Calculations on gaseous PH2Cl⁺ (doublet, cation of: chlorophosphine) with ωB97X-D3(BJ) yield a zero-point energy of 0.511 eV.

With ωB97X-D3(BJ), we obtain for gaseous InClI2 (name: chlorodiiodoindium) a zero-point energy of 0.066 eV.

With ωB97X-D3(BJ), we obtain for gaseous MnOF2⁺ (triplet, cation of: difluorooxomanganese) a zero-point energy of 0.188 eV.

Calculations on gaseous Zr(NMe2)(OH) (name: (dimethylamido)(hydroxo)zirconium) with ωB97X-D3(BJ) (remark: a ground state's spin is unsure) yield a zero-point energy of 2.569 eV.

With ωB97X-D3(BJ), we obtain for gaseous SnH(NMe2)⁻ (doublet, anion of: (dimethylamido)hydridotin) a zero-point energy of 2.330 eV.

With ωB97X-D3(BJ), we obtain for gaseous Si(vinyl)3⁻ (singlet, anion of: trivinylsilicon) a zero-point energy of 3.431 eV.

Calculations on gaseous MoCp(CO) (name: carbonyl(cyclopentadienyl)molybdenum) with ωB97X-D3(BJ) (remark: a ground state's spin is unsure) yield a zero-point energy of 2.528 eV.

Calculations on gaseous TaCl3(OH)⁺ (singlet, cation of: trichloro(hydroxo)tantalum) with ωB97X-D3(BJ) yield a zero-point energy of 0.469 eV, a lowest harmonic wavenumber of 122 cm-1 and a highest harmonic wavenumber of 3860 cm-1.

Calculations on gaseous ScHEt2⁻ (doublet, rearranged, anion of: diethylhydridoscandium) with ωB97X-D3(BJ) yield a zero-point energy of 3.516 eV.

Calculations on gaseous N2H2 (name: diazene) with ωB97X-D3(BJ) yield a zero-point energy of 0.784 eV.

With ωB97X-D3(BJ), we obtain for gaseous SiMe(OEt)3⁺ (doublet, cation of: triethoxy(methyl)silane) a zero-point energy of 6.774 eV.

With ωB97X-D3(BJ), we obtain for gaseous VO(OiPr)2⁺ (singlet, cation of: diisopropoxooxovanadium) a zero-point energy of 5.501 eV.

Calculations on gaseous AsMe2(NHMe) (name: dimethyl(methylamino)arsine) with ωB97X-D3(BJ) yield a zero-point energy of 3.521 eV.

With ωB97X-D3(BJ), we obtain for gaseous TiOCl⁻ (triplet, anion of: chlorooxotitanium) a zero-point energy of 0.090 eV.

Calculations on gaseous GeH3I⁺ (doublet, cation of: iodogermane) with ωB97X-D3(BJ) yield a zero-point energy of 0.642 eV, a lowest harmonic wavenumber of 191 cm-1 and a highest harmonic wavenumber of 2284 cm-1.

With ωB97X-D3(BJ), we obtain for gaseous Ni(NMe2)2⁻ (doublet, anion of: bis(dimethylamido)nickel) a zero-point energy of 4.354 eV.

With ωB97X-D3(BJ), we obtain for gaseous BCl2(dmp)⁺ (doublet, cation of: dichloro(3-dimethylaminopropyl)borane) a zero-point energy of 4.837 eV.

With ωB97X-D3(BJ), we obtain for gaseous In(NHMe) (name: (methylamido)indium) a zero-point energy of 1.429 eV, a lowest harmonic wavenumber of 146 cm-1 and a highest harmonic wavenumber of 3587 cm-1.

Calculations on gaseous GeCl3Br (name: bromotrichlorogermane) with ωB97X-D3(BJ) yield a zero-point energy of 0.150 eV, a lowest harmonic wavenumber of 111 cm-1 and a highest harmonic wavenumber of 476 cm-1.

With ωB97X-D3(BJ), we obtain for gaseous SnI4⁻ (doublet, anion of: tin tetraiodide) a zero-point energy of 0.049 eV, a lowest harmonic wavenumber of 11 cm-1 and a highest harmonic wavenumber of 186 cm-1.

Calculations on gaseous AlMe2(SiH3)⁻ (doublet, anion of: dimethyl(silyl)aluminium) with ωB97X-D3(BJ) yield a zero-point energy of 2.559 eV.

With ωB97X-D3(BJ), we obtain for gaseous hmds⁻ (singlet, anion of: bis(trimethylsilyl)aminyl radical) a zero-point energy of 6.145 eV.

Calculations on gaseous CoFCl⁻ (triplet, anion of: chlorofluorocobalt) with ωB97X-D3(BJ) yield a zero-point energy of 0.070 eV.

Calculations on gaseous SiMe2(NHSiMe3)⁺ (singlet, cation of: dimethyl(trimethylsilylamido)silicon) with ωB97X-D3(BJ) yield a zero-point energy of 5.538 eV.